Simulation summary

InGa3P4 [Pm] (at 6 GPa) was studied in PBE0 (remark: without LO-TO splitting), where its highest zone-center phonon frequency equals 421 cm-1.
Nb2VC2 [#71] was studied in HSE (remark: without LO-TO splitting), where its highest zone-center phonon frequency equals 710 cm-1.
SnCu2LaGe [#107] was studied in PET-OMat-S (machine-learned potential) (remark: without LO-TO splitting), where its highest zone-center phonon frequency equals 204 cm-1.
Within r²SCAN, CoWZrSi2 [#119] ((110)-plane biaxial strain: -1.5%) (remark: without LO-TO splitting) is found to have a highest zone-center phonon frequency of 536 cm-1.
CuW5 [#65] was studied in PET-OMat-S (machine-learned potential) (remark: without LO-TO splitting), where its highest zone-center phonon frequency equals 194 cm-1.
Al4ScN5 [#119] ([100] axis strained uniaxially by -1.5%) was studied in GGA-PBEsol (remark: without LO-TO splitting), where its highest zone-center phonon frequency equals 825 cm-1.
Within GGA-PBEsol, AgCsO2 [#15] (remark: without LO-TO splitting) is found to have a highest zone-center phonon frequency of 586 cm-1.
Ca2SiGeO6 [#26] was studied in r²SCAN (remark: without LO-TO splitting), where its highest zone-center phonon frequency equals 1013 cm-1.
Na2TlNbO4 [I-42m] (-3% biaxial strain in the (001) plane) was studied in AM05 (remark: without LO-TO splitting), where its highest zone-center phonon frequency equals 796 cm-1.
Within PET-OMAD-S (machine-learned potential), Nb4SiC2P [#187] (remark: without LO-TO splitting) is found to have a highest zone-center phonon frequency of 609 cm-1.
BaSr3Zn2 [P4mm] (+2% uniaxial strain along [001], other dimensions held) was studied in r²SCAN (remark: without LO-TO splitting), where its highest zone-center phonon frequency equals 110 cm-1.
Within HSE, CuSr2O3 [#71] ((001)-plane biaxial strain: -1.2%) (remark: without LO-TO splitting) is found to have a highest zone-center phonon frequency of 554 cm-1.
CuW2 [#69] was studied in r²SCAN (remark: without LO-TO splitting), where its highest zone-center phonon frequency equals 224 cm-1.
Within rev-vdW-DF2, AtBr3 [#36] (keeping the AtCl3 lattice) (remark: without LO-TO splitting) is found to have a highest zone-center phonon frequency of 203 cm-1.
V2TiSiC4 [P3m1] (on the lattice of Ta2TiSiC4) was studied in r²SCAN (remark: without LO-TO splitting), where its highest zone-center phonon frequency equals 644 cm-1.
Within vdW-DF2, FeGa [Cmcm] (remark: not the ground state; without LO-TO splitting) is found to have a highest zone-center phonon frequency of 252 cm-1.
Within LDA, Ba2Li2PAs [#187] (remark: without LO-TO splitting) is found to have a highest zone-center phonon frequency of 366 cm-1.
Within r2SCAN+rVV10, TiWS2Te2 [P-6m2] (+2% uniaxial strain along [11-20]) (remark: without LO-TO splitting) is found to have a highest zone-center phonon frequency of 367 cm-1.
Zn3Te2Se [#71] was studied in SevenNet-l3i5 (machine-learned potential) (remark: without LO-TO splitting), where its highest zone-center phonon frequency equals 124 cm-1.
Within PET-OMAD-S (machine-learned potential), IrNb [#123] ([100] axis strained uniaxially by -1%) (remark: without LO-TO splitting) is found to have a highest zone-center phonon frequency of 208 cm-1.
Zr3RuCd2 [P4/mmm] (on the lattice of Ti3RuCd2) was studied in r²SCAN (remark: without LO-TO splitting), where its highest zone-center phonon frequency equals 262 cm-1.
Within GGA-PBEsol, NbScSr2O6 [#12] (remark: without LO-TO splitting) is found to have a highest zone-center phonon frequency of 806 cm-1.
RbHS [#11] ((010)-plane biaxial strain: -0.75%) was studied in r²SCAN (remark: without LO-TO splitting), where its highest zone-center phonon frequency equals 2658 cm-1.
Within HSE, Ni3InC [Pm-3m] (remark: without LO-TO splitting) is found to have a highest zone-center phonon frequency of 524 cm-1.
Within GGA-PBEsol, In4PAsSb2 [#25] ((001)-plane biaxial strain: -0.5%) (remark: without LO-TO splitting) is found to have a highest zone-center phonon frequency of 281 cm-1.
Cu2Si [Immm] was studied in GGA-PBEsol (remark: without LO-TO splitting), where its highest zone-center phonon frequency equals 294 cm-1.
Ga3In2AsP4 [#44] was studied in PET-OMat-S (machine-learned potential) (remark: without LO-TO splitting), where its highest zone-center phonon frequency equals 347 cm-1.
Within GGA-PBEsol, NiCaF6 [#148] ([1-100] axis strained by +4.5%, remaining dimensions unchanged) (remark: without LO-TO splitting) is found to have a highest zone-center phonon frequency of 622 cm-1.
Within r²SCAN, Be2CdRbCsO4 [#8] (remark: without LO-TO splitting) is found to have a highest zone-center phonon frequency of 870 cm-1.
Within GGA-PBEsol, Ta2NbCN2 [Cm] (remark: without LO-TO splitting) is found to have a highest zone-center phonon frequency of 665 cm-1.
GaCo3Mg2 [#166] ((0001)-plane biaxial strain: +1%) was studied in SevenNet-l3i5 (machine-learned potential) (remark: without LO-TO splitting), where its highest zone-center phonon frequency equals 312 cm-1.
HgCd3S2Te2 [#156] was studied in r²SCAN (remark: without LO-TO splitting), where its highest zone-center phonon frequency equals 275 cm-1.